HSE predicts that the (100) surface of AgAlGeO4 (space group I-4) (ending in half a plane of O over O, from the bulk band edges) has an ionisation energy of 8.8 eV.
r2SCAN+rVV10 with HSE06 band edges gives Te on Zn's site in wurtzite ZnTe (space group P63mc) a number of unpaired electrons (q = +2) of 0.00, a number of unpaired electrons (q = +1) of 1, a number of unpaired electrons (q = 0) of 0.00, a number of unpaired electrons (q = -1) of 1 and a number of unpaired electrons (q = -2) of 0.00.
r²SCAN gives the (101) surface of D022 HfAl3 (space group I4/mmm) (ending in Al over Al and Hf) a workfunction of 4.2 eV.
r²SCAN predicts that wurtz-stannite Ag₂CdSiS₄(120) surface (outermost layer Ag, subsurface S, Cd (out of CdS), S (out of CdS) and S, from the bulk band edges) has an electron affinity of 4.0 eV.
r²SCAN predicts that rhombohedral mercury cadmium oxide HgCdO₂(112̄0) surface (space group R3̄m) (outermost layer HgCdO₂, subsurface HgCdO₂, from the bulk band edges) has an electron affinity of 4.4 eV.
r2SCAN+rVV10 with HSE06 band edges predicts that La on Sr's site in Sr2GaSiP (space group P21/m) (site 2e at 0.23 0.25 0.96) (remark: further charges may be stable) has a donor level (0/+) above Ev of 0.43 eV and a donor level (0/+) below Ec of 0.01 eV.
r2SCAN+U gives tetragonal neodymium nickel oxide Nd₄Ni₃O₈(105) surface (space group I4/mmm) (outermost layer a half-occupied layer of Nd₂O, subsurface Ni, from the bulk band edges) (remark: 4f levels left out) an electron affinity of 2.8 eV.
r2SCAN+rVV10 with HSE06 band edges gives a nickel interstitial (Niᵢ) in tungstenite (tungsten(IV) sulfide) (space group P6₃/mmc) (remark: further charges may be stable) a number of unpaired electrons (q = +1) of 1 and a number of unpaired electrons (q = 0) of 0.00.
r²SCAN gives a (111) slab of cubic ScNi₄Sn intermetallic (space group F4̄3m) (outermost layer a half-occupied layer of Sn, subsurface Ni) a workfunction of 4.1 eV.
HSE gives a pair made of gallium substituting for magnesium and nitrogen substituting for oxygen (Ga_Mg–N_O) in cubic magnesium monoxide (space group Fm3̄m) (remark: Ga_Mg–N_O(+4) may not be converged) a metastable transition level (3+/4+) above Ev of 0.46 eV and a metastable transition level (3+/4+) below Ec of 6.08 eV.
r2SCAN+rVV10 gives triclinic Sc(NH₃)Br₃(101) surface (space group P1̄) (outermost layer H, subsurface H and Br) a surface energy per unit area of 0.1 J m⁻².
HSE gives rhombohedral Cd₅TeS₄(011̄20) surface (space group R3m) (outermost layer Cd₅TeS₄, subsurface Cd₅TeS₄, from the bulk band edges) an electron affinity of 4.6 eV.
HSE predicts that C-type yttrium sesquioxide(110) surface (outermost layer YO₂, subsurface O, 2 Y, O, YO₂ and YO₃, from the bulk band edges) has an ionisation energy of 6.0 eV.
r²SCAN gives rhombohedral zirconium sulfide Zr₅S₈ (space group R3̄m) a formation energy of -1.9 eV per atom.
r2SCAN with HSE06 band edges gives fluorine substituting for sulfur (F_S) in ternary skutterudite Ge₃Ir₂S₃ (site 18f at 0.03 0.19 0.83, in the growth that favours it most) (remark: further charges may be stable) a formation energy at the VBM for charge state +1 of 1.09 eV, a formation energy at the VBM for charge state 0 of 2.12 eV, a formation energy at the VBM for charge state -1 of 2.94 eV and a formation energy at the VBM for charge state -3 of 6.26 eV.
HSE gives a random alloy of Sr1.8Ca0.2CuO3 (space group Immm) a theoretical electronic band gap of 3.1 eV.